Calculated properties

Within DFT (PBEsol), a two-dimensional (2D) nanosheet of SnPdSe$_4$ is found to have a CBM depth below vacuum of 5.06 eV.
A (100) film of Tl2HSBr (about 12 Å thick (on the ordered crystal's own axes), with K for the outermost Tl) was studied in r2SCAN meta-GGA, where its CBM depth below vacuum equals 2.42 eV.
The (010) surface of Ba2CaUO6 [P21/c] (12.2 Å film) was studied in HSEsol, where its CBM depth below vacuum equals 2.21 eV.
The (001) surface of SnCdGe$_2$O$_6$ [C2/c, #15] (film 10.5 angstroms in thickness) was studied in DFT (PBEsol), where its CBM depth below vacuum equals 4.05 eV.
A sheet of MgV2O2F8 [C2/m] (1 layer) was studied in r2SCAN+rVV10, where its CBM depth below vacuum equals 6.40 eV.
Within HISS, the (100) surface of In$_3$B$_2$PAs$_4$ [Imm2, #44] (film 7.6 angstroms in thickness) (remark: doubtful) is found to have a CBM depth below vacuum of 4.36 eV.
Within HSE06 hybrid DFT, the (010) surface of InCdAgSe$_3$ [Cm, #8] (film 4.3 angstroms in thickness) is found to have a CBM depth below vacuum of 3.67 eV.
The (11$\bar{2}$0) surface of Al$_2$InPSb$_2$ [P3m1, #156] (film 8.5 angstroms in thickness) was studied in r2SCAN+SOC, where its CBM depth below vacuum equals 4.02 eV.
The (100) surface of CrK$_2$FrO$_4$ [I$\bar{4}$2m, #121] (film 9.6 angstroms in thickness) was studied in HSE06 hybrid DFT, where its CBM depth below vacuum equals 2.40 eV.
Within mBEEF, the (0001) surface of RbFr$_2$Sb [P6$_3$/mmc, #194] (film 6.0 angstroms in thickness) is found to have a CBM depth below vacuum of 1.69 eV.
The (010) surface of ordered In$_{0.6}$Ga$_{0.4}$As$_{0.6}$Sb$_{0.4}$ [Imm2, #44] (film 8.7 angstroms in thickness) was studied in HSE06 hybrid DFT, where its CBM depth below vacuum equals 3.85 eV.
Within SCAN+rVV10, the (010) surface of CrNa$_2$F$_4$ [P2$_1$/c, #14] (film 4.7 angstroms in thickness) is found to have a CBM depth below vacuum of 1.46 eV.
The (100) surface of Ga5PSb4 [Imm2] (8.5 Å film) was studied in HSE06 hybrid DFT, where its CBM depth below vacuum equals 3.72 eV.
Within HISS+SOC, the (110) surface of cubic BiRb$_3$ [Fm$\bar{3}$m, #225] (film 6.3 angstroms in thickness) is found to have a CBM depth below vacuum of 2.10 eV.
Within DFT-LDA, the (010) surface of potassium ditungstate [P2$_1$/c, #14] (film 13.7 angstroms in thickness) is found to have a CBM depth below vacuum of 3.80 eV.
Within DFT (PBEsol), the (010) surface of barium metavanadate [C2/m, #12] (film 3.7 angstroms in thickness) is found to have a CBM depth below vacuum of 4.26 eV.
Within DFT (PBEsol), the (100) surface of BaHAt [P4/nmm] (11.8 Å film) is found to have a CBM depth below vacuum of 1.69 eV.
A sheet of CrSeI [P21/m] (2 layers) was studied in HSE06 hybrid DFT, where its CBM depth below vacuum equals 4.32 eV.
The (100) surface of Ca2ZrO4 [Pbam] (14.2 Å film) was studied in mTASK, where its CBM depth below vacuum equals 0.64 eV.
The (100) surface of ordered Cd$_{0.6}$Zn$_{0.4}$S [C2, #5] (film 4.5 angstroms in thickness) was studied in r2SCAN meta-GGA, where its CBM depth below vacuum equals 3.99 eV.
Within r2SCAN meta-GGA, the (11$\bar{2}$0) surface of cesium hexafluoroplatinate(IV) [P$\bar{3}$m1, #164] (film 12.4 angstroms in thickness) is found to have a CBM depth below vacuum of 3.89 eV.
The (010) surface of ordered AgTe$_{0.5}$SSe$_{0.5}$ [Cmc2$_1$, #36] (film 8.4 angstroms in thickness) was studied in DFT (PBEsol), where its CBM depth below vacuum equals 4.22 eV.
Within DFT-LDA, the (11$\bar{2}$0) surface of InZnMoF$_6$ [P312, #149] (film 5.5 angstroms in thickness) is found to have a CBM depth below vacuum of 3.52 eV.
Within HSE06 hybrid DFT, a (010) film of MgCdZn3Te5 (about 9 Å thick (on the ordered crystal's own axes)) is found to have a CBM depth below vacuum of 3.07 eV.